Q: What does r²SCAN give for CuMgF5 (space group Immm)?
A: The formation energy is -2.51 eV/atom.

Task: estimate the r²SCAN result for Mn(O2)2 (space group P2/m).
Answer: formation energy -0.73 eV/atom

Q: What does r²SCAN give for CaMg2Ag4Al (space group R-3m)?
A: The formation energy is -0.16 eV/atom.

Q: What does r²SCAN give for Sc6PdC4 (space group Cmcm)?
A: The formation energy is -0.62 eV/atom.

Q: What does r²SCAN give for Ba2Rh3 (space group Fdd2)?
A: The formation energy is -0.17 eV/atom.

Q: What does r²SCAN give for SrCa3La2Sb2O12 (space group P1)?
A: The formation energy is -2.92 eV/atom.

Q: What does r2SCAN+rVV10 give for LaSn3Se6 (space group P2_1/m)?
A: The formation energy is -0.87 eV/atom.

Task: estimate the r²SCAN result for CuV2Se4 (space group Pm).
Answer: formation energy -0.78 eV/atom